Relaxed structures from a DFT study of the Mo adatom on Si-terminated C11b MoSi2(101)

They can include metastable forms and reference structures, such as a clean host or a free molecule. Learned potentials proposed many of the starting structures, and made any amorphous part.

The clean face (3 Mo and 7 Si atoms), relaxed in r2SCAN with the first 4 atoms held:
10
Lattice="3.2018 0 0 1.6009 4.2242 0 0 0 24" pbc="T T F"
Si 1.601 1.842 6.5
Si 3.202 0.001 7.476
Mo 3.202 2.427 8.47
Si 1.601 0.628 9.463
Si 1.601 3.033 10.436
Mo 3.202 1.225 11.416
Si 3.202 3.649 12.44
Si 1.601 1.826 13.424
Mo 3.202 0.062 14.326
Si 3.202 2.52 15.222

A slab (24 Mo and 56 Si atoms), relaxed in r2SCAN with the first 32 atoms held:
80
Lattice="6.4036 -8.4484 0 6.4036 8.4484 0 0 0 24" pbc="T T F"
Si 3.202 -2.382 6.5
Si 6.404 -2.382 6.5
Si 9.605 -2.382 6.5
Si 1.601 1.842 6.5
Si 4.803 1.842 6.5
Si 8.004 1.842 6.5
Si 11.206 1.842 6.5
Si 6.404 6.066 6.5
Si 4.803 -4.223 7.476
Si 8.004 -4.223 7.476
Si 0 0.001 7.476
Si 3.202 0.001 7.476
Si 6.404 0.001 7.476
Si 9.605 0.001 7.476
Si 4.803 4.225 7.476
Si 8.004 4.225 7.476
Mo 6.404 -6.022 8.47
Mo 1.601 -1.797 8.47
Mo 4.803 -1.797 8.47
Mo 8.004 -1.797 8.47
Mo 11.206 -1.797 8.47
Mo 3.202 2.427 8.47
Mo 6.404 2.427 8.47
Mo 9.605 2.427 8.47
Si 3.202 -3.596 9.463
Si 6.404 -3.596 9.463
Si 9.605 -3.596 9.463
Si 1.601 0.628 9.463
Si 4.803 0.628 9.463
Si 8.004 0.628 9.463
Si 11.206 0.629 9.463
Si 6.404 4.853 9.463
Si 4.803 -5.415 10.435
Si 8.004 -5.415 10.435
Si 3.202 -1.19 10.435
Si 6.404 -1.191 10.435
Si 9.605 -1.19 10.435
Si 4.803 3.034 10.435
Si 8.004 3.034 10.435
Si 6.404 7.258 10.435
Mo 6.404 -7.224 11.416
Mo 4.803 -3 11.416
Mo 8.004 -3 11.416
Mo 3.202 1.224 11.416
Mo 6.404 1.224 11.416
Mo 9.605 1.224 11.416
Mo 4.803 5.448 11.416
Mo 8.004 5.448 11.416
Si 6.404 -4.801 12.438
Si 1.601 -0.577 12.438
Si 4.803 -0.577 12.438
Si 8.004 -0.577 12.438
Si 11.206 -0.577 12.438
Si 3.202 3.647 12.438
Si 6.404 3.647 12.438
Si 9.605 3.647 12.438
Si 3.202 -2.399 13.426
Si 6.404 -2.399 13.426
Si 9.605 -2.399 13.426
Si 1.601 1.825 13.426
Si 4.803 1.825 13.426
Si 8.004 1.825 13.426
Si 11.206 1.825 13.426
Si 6.404 6.049 13.426
Mo 6.404 -8.387 14.324
Mo 4.803 -4.163 14.324
Mo 8.004 -4.163 14.324
Mo 3.202 0.061 14.324
Mo 6.404 0.061 14.324
Mo 9.605 0.061 14.324
Mo 4.803 4.285 14.324
Mo 8.004 4.285 14.324
Si 6.404 -5.932 15.225
Si 1.601 -1.708 15.225
Si 4.803 -1.708 15.225
Si 8.004 -1.708 15.225
Si 11.206 -1.708 15.225
Si 3.202 2.516 15.225
Si 6.404 2.516 15.225
Si 9.605 2.516 15.225

A slab (25 Mo and 56 Si atoms), relaxed in r2SCAN with the first 32 atoms held:
81
Lattice="6.4036 -8.4484 0 6.4036 8.4484 0 0 0 24" pbc="T T F"
Si 3.202 -2.382 6.5
Si 6.404 -2.382 6.5
Si 9.605 -2.382 6.5
Si 1.601 1.842 6.5
Si 4.803 1.842 6.5
Si 8.004 1.842 6.5
Si 11.206 1.842 6.5
Si 6.404 6.066 6.5
Si 4.803 -4.223 7.476
Si 8.004 -4.223 7.476
Si 0 0.001 7.476
Si 3.202 0.001 7.476
Si 6.404 0.001 7.476
Si 9.605 0.001 7.476
Si 4.803 4.225 7.476
Si 8.004 4.225 7.476
Mo 6.404 -6.022 8.47
Mo 1.601 -1.797 8.47
Mo 4.803 -1.797 8.47
Mo 8.004 -1.797 8.47
Mo 11.206 -1.797 8.47
Mo 3.202 2.427 8.47
Mo 6.404 2.427 8.47
Mo 9.605 2.427 8.47
Si 3.202 -3.596 9.463
Si 6.404 -3.596 9.463
Si 9.605 -3.596 9.463
Si 1.601 0.628 9.463
Si 4.803 0.628 9.463
Si 8.004 0.628 9.463
Si 11.206 0.629 9.463
Si 6.404 4.853 9.463
Si 4.804 -5.416 10.438
Si 8.005 -5.408 10.433
Si 3.207 -1.194 10.431
Si 6.41 -1.198 10.431
Si 9.599 -1.198 10.431
Si 4.801 3.032 10.438
Si 8.005 3.033 10.43
Si 6.398 7.255 10.431
Mo 6.407 -7.22 11.439
Mo 4.802 -3 11.415
Mo 8.005 -3.009 11.426
Mo 3.198 1.228 11.439
Mo 6.407 1.224 11.412
Mo 9.602 1.224 11.412
Mo 4.803 5.448 11.415
Mo 8.005 5.454 11.419
Si 1.601 -0.573 12.404
Si 4.833 -0.586 12.408
Si 8.005 -0.587 12.44
Si 11.176 -0.586 12.408
Si 6.416 3.655 12.426
Si 9.593 3.655 12.426
Si 6.396 -4.791 12.467
Si 3.209 3.657 12.467
Si 1.601 1.887 13.349
Si 3.172 -2.374 13.438
Si 6.422 -2.427 13.443
Si 9.587 -2.427 13.443
Si 4.832 1.827 13.41
Si 8.005 1.815 13.406
Si 11.177 1.827 13.41
Si 6.434 6.075 13.438
Mo 6.388 -8.387 14.32
Mo 4.753 -4.155 14.323
Mo 6.403 0.041 14.327
Mo 9.606 0.041 14.327
Mo 3.218 0.061 14.319
Mo 4.853 4.293 14.323
Mo 8.005 4.296 14.349
Mo 8.005 -4.22 14.393
Si 4.825 -1.729 15.218
Si 11.184 -1.729 15.218
Si 8.005 -1.726 15.268
Si 6.443 2.492 15.252
Si 9.566 2.492 15.252
Si 1.601 -1.692 15.38
Si 6.123 -5.754 15.486
Si 3.482 2.695 15.486
Mo 1.601 1.26 15.852

A slab (25 Mo and 56 Si atoms), relaxed in r2SCAN with the first 32 atoms held:
81
Lattice="6.4036 -8.4484 0 6.4036 8.4484 0 0 0 24" pbc="T T F"
Si 3.202 -2.382 6.5
Si 6.404 -2.382 6.5
Si 9.605 -2.382 6.5
Si 1.601 1.842 6.5
Si 4.803 1.842 6.5
Si 8.004 1.842 6.5
Si 11.206 1.842 6.5
Si 6.404 6.066 6.5
Si 4.803 -4.223 7.476
Si 8.004 -4.223 7.476
Si 0 0.001 7.476
Si 3.202 0.001 7.476
Si 6.404 0.001 7.476
Si 9.605 0.001 7.476
Si 4.803 4.225 7.476
Si 8.004 4.225 7.476
Mo 6.404 -6.022 8.47
Mo 1.601 -1.797 8.47
Mo 4.803 -1.797 8.47
Mo 8.004 -1.797 8.47
Mo 11.206 -1.797 8.47
Mo 3.202 2.427 8.47
Mo 6.404 2.427 8.47
Mo 9.605 2.427 8.47
Si 3.202 -3.596 9.463
Si 6.404 -3.596 9.463
Si 9.605 -3.596 9.463
Si 1.601 0.628 9.463
Si 4.803 0.628 9.463
Si 8.004 0.628 9.463
Si 11.206 0.629 9.463
Si 6.404 4.853 9.463
Si 4.802 -5.418 10.441
Si 7.999 -5.421 10.441
Si 3.206 -1.2 10.436
Si 6.399 -1.196 10.435
Si 9.602 -1.183 10.429
Si 4.8 3.036 10.422
Si 8.014 3.029 10.431
Si 6.407 7.262 10.435
Mo 6.407 -7.224 11.426
Mo 4.81 -3.003 11.423
Mo 8.005 -2.997 11.422
Mo 3.197 1.218 11.418
Mo 6.396 1.221 11.436
Mo 9.598 1.225 11.421
Mo 4.809 5.459 11.402
Mo 8.007 5.455 11.414
Si 6.412 -4.81 12.446
Si 1.585 -0.559 12.431
Si 7.986 -0.564 12.445
Si 11.219 -0.56 12.436
Si 3.178 3.655 12.414
Si 6.434 3.655 12.386
Si 4.811 -0.602 12.451
Si 9.598 3.64 12.452
Si 9.614 -2.363 13.346
Si 4.769 1.826 13.328
Si 3.199 -2.408 13.428
Si 11.223 1.817 13.424
Si 6.402 6.075 13.423
Si 6.428 -2.412 13.466
Si 7.961 1.818 13.46
Si 1.707 1.855 13.553
Mo 4.806 -4.178 14.337
Mo 3.223 0.03 14.323
Mo 9.599 0.059 14.323
Mo 4.8 4.247 14.259
Mo 7.964 4.268 14.319
Mo 6.426 -8.396 14.364
Mo 8.057 -4.169 14.364
Mo 6.376 0.043 14.384
Si 6.385 -5.938 15.239
Si 1.608 -1.739 15.233
Si 9.61 2.528 15.226
Si 4.78 -1.757 15.258
Si 8.083 -1.722 15.253
Si 11.149 -1.722 15.26
Si 6.461 2.509 15.408
Mo 3.935 2.416 15.643
Si 9.687 -3.617 16.25

A slab (25 Mo and 56 Si atoms), relaxed in r2SCAN with the first 32 atoms held:
81
Lattice="6.4036 -8.4484 0 6.4036 8.4484 0 0 0 24" pbc="T T F"
Si 3.202 -2.382 6.5
Si 6.404 -2.382 6.5
Si 9.605 -2.382 6.5
Si 1.601 1.842 6.5
Si 4.803 1.842 6.5
Si 8.004 1.842 6.5
Si 11.206 1.842 6.5
Si 6.404 6.066 6.5
Si 4.803 -4.223 7.476
Si 8.004 -4.223 7.476
Si 0 0.001 7.476
Si 3.202 0.001 7.476
Si 6.404 0.001 7.476
Si 9.605 0.001 7.476
Si 4.803 4.225 7.476
Si 8.004 4.225 7.476
Mo 6.404 -6.022 8.47
Mo 1.601 -1.797 8.47
Mo 4.803 -1.797 8.47
Mo 8.004 -1.797 8.47
Mo 11.206 -1.797 8.47
Mo 3.202 2.427 8.47
Mo 6.404 2.427 8.47
Mo 9.605 2.427 8.47
Si 3.202 -3.596 9.463
Si 6.404 -3.596 9.463
Si 9.605 -3.596 9.463
Si 1.601 0.628 9.463
Si 4.803 0.628 9.463
Si 8.004 0.628 9.463
Si 11.206 0.629 9.463
Si 6.404 4.853 9.463
Si 4.796 -5.418 10.441
Si 7.999 -5.414 10.425
Si 3.199 -1.203 10.438
Si 6.402 -1.19 10.431
Si 9.604 -1.184 10.427
Si 4.813 3.031 10.431
Si 8.009 3.031 10.443
Si 6.41 7.254 10.435
Mo 6.406 -7.226 11.422
Mo 4.804 -3.003 11.423
Mo 8.003 -2.993 11.406
Mo 3.204 1.22 11.42
Mo 6.402 1.226 11.423
Mo 9.604 1.228 11.421
Mo 8.003 5.45 11.434
Mo 4.804 5.452 11.414
Si 6.399 -4.807 12.434
Si 1.589 -0.584 12.442
Si 4.822 -0.579 12.42
Si 7.998 -0.564 12.435
Si 11.192 -0.567 12.412
Si 3.217 3.66 12.385
Si 6.402 3.643 12.454
Si 9.608 3.645 12.471
Si 6.405 -2.402 13.401
Si 9.598 -2.38 13.366
Si 1.636 1.843 13.373
Si 7.977 1.829 13.444
Si 6.407 6.048 13.446
Si 3.201 -2.406 13.45
Si 4.75 1.836 13.456
Si 11.238 1.822 13.451
Mo 8.075 -4.206 14.316
Mo 3.185 0.065 14.325
Mo 6.387 0.053 14.341
Mo 9.61 0.059 14.323
Mo 4.752 4.264 14.343
Mo 6.408 -8.409 14.35
Mo 4.838 -4.181 14.356
Mo 7.986 4.267 14.361
Si 4.859 -1.745 15.232
Si 8.004 -1.7 15.21
Si 11.139 -1.732 15.195
Si 9.611 2.507 15.231
Si 6.54 -5.942 15.326
Si 1.622 -1.731 15.327
Si 6.339 2.502 15.293
Mo 3.106 2.573 15.524
Si 1.597 0.651 16.256

A slab (25 Mo and 56 Si atoms), relaxed in r2SCAN with the first 32 atoms held:
81
Lattice="6.4036 -8.4484 0 6.4036 8.4484 0 0 0 24" pbc="T T F"
Si 3.202 -2.382 6.5
Si 6.404 -2.382 6.5
Si 9.605 -2.382 6.5
Si 1.601 1.842 6.5
Si 4.803 1.842 6.5
Si 8.004 1.842 6.5
Si 11.206 1.842 6.5
Si 6.404 6.066 6.5
Si 4.803 -4.223 7.476
Si 8.004 -4.223 7.476
Si 0 0.001 7.476
Si 3.202 0.001 7.476
Si 6.404 0.001 7.476
Si 9.605 0.001 7.476
Si 4.803 4.225 7.476
Si 8.004 4.225 7.476
Mo 6.404 -6.022 8.47
Mo 1.601 -1.797 8.47
Mo 4.803 -1.797 8.47
Mo 8.004 -1.797 8.47
Mo 11.206 -1.797 8.47
Mo 3.202 2.427 8.47
Mo 6.404 2.427 8.47
Mo 9.605 2.427 8.47
Si 3.202 -3.596 9.463
Si 6.404 -3.596 9.463
Si 9.605 -3.596 9.463
Si 1.601 0.628 9.463
Si 4.803 0.628 9.463
Si 8.004 0.628 9.463
Si 11.206 0.629 9.463
Si 6.404 4.853 9.463
Si 4.799 -5.416 10.432
Si 8.003 -5.41 10.427
Si 3.205 -1.195 10.426
Si 6.411 -1.194 10.434
Si 9.603 -1.193 10.441
Si 4.804 3.039 10.428
Si 8.008 3.027 10.431
Si 6.397 7.258 10.43
Mo 6.399 -7.223 11.427
Mo 4.807 -2.994 11.418
Mo 8.006 -3.003 11.435
Mo 3.202 1.218 11.426
Mo 6.403 1.222 11.433
Mo 9.604 1.219 11.418
Mo 4.81 5.456 11.425
Mo 8.006 5.459 11.415
Si 6.389 -4.783 12.448
Si 1.579 -0.577 12.424
Si 4.827 -0.588 12.438
Si 9.605 3.644 12.424
Si 6.419 3.654 12.425
Si 8.007 -0.585 12.468
Si 11.199 -0.582 12.458
Si 3.201 3.668 12.457
Si 1.591 1.872 13.283
Si 4.792 1.854 13.313
Si 3.202 -2.385 13.407
Si 8.002 1.806 13.414
Si 11.203 1.809 13.402
Si 6.412 6.051 13.423
Si 6.425 -2.412 13.462
Si 9.603 -2.434 13.47
Mo 4.771 -4.159 14.323
Mo 9.609 0.043 14.35
Mo 3.211 0.055 14.343
Mo 4.831 4.206 14.341
Mo 8.025 4.282 14.312
Mo 6.448 -8.376 14.381
Mo 7.99 -4.228 14.365
Mo 6.384 0.052 14.377
Si 1.619 -1.769 15.249
Si 11.237 -1.727 15.223
Si 4.775 -1.753 15.256
Si 8.014 -1.739 15.263
Si 9.592 2.491 15.265
Si 6.115 -5.89 15.36
Si 6.693 2.516 15.4
Si 1.854 1.81 15.672
Mo 4.313 2.131 15.712

A slab (25 Mo and 56 Si atoms), relaxed in r2SCAN with the first 32 atoms held:
81
Lattice="6.4036 -8.4484 0 6.4036 8.4484 0 0 0 24" pbc="T T F"
Si 3.202 -2.382 6.5
Si 6.404 -2.382 6.5
Si 9.605 -2.382 6.5
Si 1.601 1.842 6.5
Si 4.803 1.842 6.5
Si 8.004 1.842 6.5
Si 11.206 1.842 6.5
Si 6.404 6.066 6.5
Si 4.803 -4.223 7.476
Si 8.004 -4.223 7.476
Si 0 0.001 7.476
Si 3.202 0.001 7.476
Si 6.404 0.001 7.476
Si 9.605 0.001 7.476
Si 4.803 4.225 7.476
Si 8.004 4.225 7.476
Mo 6.404 -6.022 8.47
Mo 1.601 -1.797 8.47
Mo 4.803 -1.797 8.47
Mo 8.004 -1.797 8.47
Mo 11.206 -1.797 8.47
Mo 3.202 2.427 8.47
Mo 6.404 2.427 8.47
Mo 9.605 2.427 8.47
Si 3.202 -3.596 9.463
Si 6.404 -3.596 9.463
Si 9.605 -3.596 9.463
Si 1.601 0.628 9.463
Si 4.803 0.628 9.463
Si 8.004 0.628 9.463
Si 11.206 0.629 9.463
Si 6.404 4.853 9.463
Si 4.802 -5.41 10.427
Si 8.006 -5.409 10.429
Si 3.209 -1.193 10.434
Si 6.401 -1.193 10.441
Si 9.599 -1.191 10.43
Si 4.806 3.028 10.431
Si 8.001 3.032 10.432
Si 6.407 7.254 10.426
Mo 6.404 -7.23 11.426
Mo 4.804 -3.003 11.435
Mo 8.011 -2.992 11.425
Mo 3.201 1.222 11.433
Mo 6.402 1.219 11.418
Mo 9.601 1.225 11.427
Mo 4.804 5.46 11.415
Mo 8.009 5.455 11.418
Si 1.625 -0.588 12.438
Si 11.185 -0.577 12.424
Si 6.403 3.645 12.424
Si 3.217 3.654 12.425
Si 9.591 3.666 12.448
Si 6.403 -4.78 12.456
Si 4.806 -0.585 12.468
Si 7.997 -0.582 12.458
Si 1.59 1.854 13.313
Si 11.196 1.872 13.282
Si 9.614 -2.397 13.423
Si 4.801 1.807 13.413
Si 8.002 1.809 13.403
Si 6.404 6.064 13.407
Si 3.223 -2.412 13.461
Si 6.401 -2.434 13.47
Mo 6.413 -8.393 14.342
Mo 8.033 -4.243 14.342
Mo 6.407 0.044 14.35
Mo 4.824 4.283 14.312
Mo 7.973 4.289 14.324
Mo 4.789 -4.227 14.365
Mo 3.182 0.052 14.377
Mo 9.649 0.073 14.381
Si 11.224 -1.769 15.248
Si 8.035 -1.727 15.223
Si 1.574 -1.753 15.256
Si 4.813 -1.739 15.263
Si 6.39 2.491 15.265
Si 3.493 2.516 15.401
Si 9.318 2.56 15.359
Si 5.057 -6.639 15.67
Mo 7.517 -6.316 15.713
